Formula; Symmetry; Case; Method; Remark; Result
Rh2Co3; P-6m2; -; PET-OMat-S (machine-learned potential); -; "elastic stiffness constant C44 82.36 GPa; Hill-averaged Poisson ratio 0.284"
Ti₉InGa₂N₃ (titanium indium gallium nitride); P3̄m1, #164; -; DFT-r2SCAN; -; mean atomic volume 14.1 Å³/atom
RbKMg2BiSb; Imm2; -; DFT-r2SCAN; -; effective mass of electrons 0.13 mₑ
Cr₃CoB₂ (chromium cobalt boride); Fmm2, #42; -; DFT-r2SCAN; -; DOS near EF (about ±0.4 eV) 0.597 states/eV per atom
LaRhNiSnAs; P4/nmm, #129; -; optB86b-vdW; -; DOS near EF (about ±0.2 eV) 0.626 states/eV per atom
La₂Ir₃CuP₄ (lanthanum iridium copper phosphide); P4̄m2, #115; Bᵢ⁰ defect, 30 atoms/cell; rev-vdW-DF2; -; DOS near EF (about ±0.4 eV) 0.350 states/eV per atom
HfTaSi (hafnium tantalum silicide); P4/mbm, #127; -; HSE03; -; calculated Eg 0.00 eV
Ga2NP; Cm; -; DFT-r2SCAN; -; calculated HOMO-LUMO energy gap ΔEHL 0.144 eV
RbMgAgTe₂ (rubidium magnesium silver telluride); I4̄m2, #119; (100) face, thickness t = 13.4 Å; DFT-HSE06; doubtful: the cells may differ in a second way, such as a distortion that only some of them made, so their differences needn't come from the stated change; calculated Eg 2.26 eV
intermetallic MgYPt₄Al₂ (112̄0) surface; R3̄m, #166; thickness t = 4.3 Å; DFT-HSE06; -; WF 4.27 eV
orthorhombic silicon diarsenide; -; nanosheet, thickness of 3 layers; HSE06+D3; -; ionization energy 5.52 eV
intermetallic CrNi₅; P6̄2m, #189; Pd_Ni defect (next to 3 Cr and 9 Ni), 1-in-30 replacement; DFT-PBEsol; -; "DOS near EF (about ±0.4 eV) 1.510 states/eV per atom; DOS spin polarization near EF 2.78 %; net spin magnetisation per cell 5.574 μB; max. atomic spin moment ms 0.412 μB"
Na₂Pb₂₅Se₂₇ (sodium lead selenide); Immm, #71; close dopant pair; DFT-PBEsol; doubtful; pair interaction energy E_int (negative values indicate attraction) 0.536 eV
intermetallic MnPt₂Al; -; (110) surface slab, thickness ~12 Å, Ga replacing the outermost Al atoms; DFT-PBEsol; -; magnetic moment per atom 1.06 μ_B/atom
Ca₄Sb₂S; I4̄2d, #122; Caᵢ⁰ defect, 28 atoms/cell; DFT-PBEsol; doubtful: the moment doesn't fit the electron count, so bands are partly filled on this k-mesh; "calculated maximum gap around the Fermi energy 0.951 eV; calculated HOMO-LUMO energy gap ΔEHL 0.000 eV"
Hf₂ZrSnSe₈ (hafnium zirconium tin selenide); P3m1, #156; S_Se defect (site 2 of 8), 1-in-24 replacement; rVV10; -; "calculated maximum gap around the Fermi energy 0.287 eV; calculated HOMO-LUMO energy gap ΔEHL 0.287 eV"
CaZrV₂O₈ (calcium zirconium vanadium oxide); I4̄m2, #119; (100) face, thickness t = 10.5 Å; r²SCAN+D3(BJ)-ATM; -; surface energy 0.67 J m⁻²
Nb₄GaGe (niobium gallium germanide); P4/mcc, #124; (101) face, thickness t = 6.0 Å; PET-OMAD-S (machine-learned potential); -; surface energy 2.22 J m⁻²
Ti₂Cr₂N₃ (titanium chromium nitride); Fmmm, #69; -; DFT-r2SCAN; -; "lattice constant a 5.838 Å; unit-cell edge length b 5.842 Å; unit-cell edge length c 7.953 Å; ρ_calc 5.921 g/cc; nearest-neighbor distance averaged over all atoms 1.987 Å; mean interatomic distance between chromium and its 4 nearest neighbouring atoms 2.026 Å"
Ba₂LaO₃ (barium lanthanum oxide); Immm, #71; (001) face, thickness t = 11.5 Å; rev-vdW-DF2; doubtful: it includes the strain energy of another functional's geometry; surface energy 0.56 J m⁻²
MnFe₂ZnN (manganese iron zinc nitride); P4/mmm, #123; Co_Fe defect, 1-in-12 replacement; DFT-r2SCAN; doubtful; substitution energy -0.02 eV
CsHgBrI₂; P2₁/m, #11; -; HISS; -; calculated min. direct gap 3.666 eV
HfZrNi₂Ge₂ (hafnium zirconium nickel germanide); Pmn2₁, #31; -; DFT-PBEsol; -; ΔHf -0.84 eV per atom
perovskite YVO₃ (100) surface; Pnma, #62; thickness t = 5.6 Å; DFT-PBEsol; -; magnetic moment per atom 0.40 μ_B/atom